Calculated properties

* Ta (100)/MgPSe3 (0001) contact: r²SCAN+rVV10 with HSE06 band edges (remark: this method failed a lab check: a barrier's change between two metals on one substrate) n-type Schottky barrier 1.69 eV, p-type Schottky barrier 1.31 eV
* P21/c As2Se3(010) on F-43m ScPtSb(110): r²SCAN+rVV10 with HSE06 band edges valence band step from ScPtSb to As2Se3 -0.846 eV, conduction band step from ScPtSb to As2Se3 0.341 eV
* amorphous Ge0.9Si0.1O1.71N0.19 on top of GaN: r²SCAN with hybrid band edges (remark: a learned potential made the glass) valence band step from Ge0.9Si0.1O1.71N0.19 to GaN 1.93 eV
* TlBiTe2 (10-14) with a Hg3S2Cl2 (100) overlayer: r²SCAN+rVV10 with HSE06 band edges valence band step from TlBiTe2 to Hg3S2Cl2 -1.74 eV, conduction band step from TlBiTe2 to Hg3S2Cl2 1.14 eV